Simulation summary

With LDA, we obtain for Zn4S2SeTe in P-4m2 an E_f of -0.6 eV/atom.

Calculations on Na4AgCl5 in R-3m with optPBE-vdW yield an E_f of -1.8 eV/atom.

With PET-OMat-S (machine-learned potential), we obtain for LiAg2NbSe4 in P-42m an E_f of -0.6 eV/atom.

Calculations on Y2Fe2BC in Imma with PBEsol yield an E_f of -0.4 eV/atom.

Calculations on Ga3AlSeTe2S3 in Cm with PET-OMat-S (machine-learned potential) yield an E_f of -0.6 eV/atom.

Calculations on KH2N in P21/m with SCAN+rVV10 yield an E_f of -0.5 eV/atom. When KH2N (P21/m) is measured, the formation enthalpy is -128.9 kJ/mol (single crystal, 298 K).

With SCAN+rVV10, we obtain for LiNiBr4 in I-4 (remark: not the ground state; doubtful: it relaxed to a cell whose proportions differ from the given one's by over 8%) an E_f of -1.0 eV/atom.

With PBEsol, we obtain for K3MgCoBiO6 in C2 an E_f of -1.4 eV/atom.

With LDA, we obtain for LaYGaAl in F-43m an E_f of -0.5 eV/atom.

With HSE06, we obtain for Sc2InSe in R3m an E_f of -1.1 eV/atom.

With PBEsol, we obtain for KGaSiSeS3 in P1 an E_f of -0.8 eV/atom.

With PBEsol, we obtain for PbSi6C7 in I-4m2 an E_f of 0.1 eV/atom.

With r2SCAN, we obtain for YZn3Al2 in P6/mmm an E_f of -0.3 eV/atom.

Calculations on TaB3 in C2/m with LDA yield an E_f of -0.4 eV/atom.

With r2SCAN+D3(BJ), we obtain for Li2RuCl6 in R-3 an E_f of -1.4 eV/atom.

With LDA, we obtain for Rb4H4TeS3 in Cm (remark: doubtful: it includes the strain energy of another functional's geometry) an E_f of -0.7 eV/atom.

Calculations on Na3GaP2O8 in C2/m with BLYP (remark: doubtful: it includes the strain energy of another functional's geometry) yield an E_f of -2.2 eV/atom.

With PBEsol, we obtain for In4PAsSb2 in Amm2 an E_f of -0.1 eV/atom.

With SevenNet-l3i5 (machine-learned potential), we obtain for BaPtTe6 in P-1 an E_f of -0.5 eV/atom.

Calculations on NaCuC2 in P4/mmm with SG4 yield an E_f of 0.5 eV/atom.

Calculations on AlPt2In in Pmm2 with HSE06 yield an E_f of -0.8 eV/atom.

Calculations on Sc2HfTe4 in Cmmm with r2SCAN+SOC yield an E_f of -1.2 eV/atom.

With LDA, we obtain for MgHg2ZnTe4 in R3m an E_f of -0.4 eV/atom.

Calculations on SrPtSe6 in P-1 with r2SCAN yield an E_f of -0.6 eV/atom.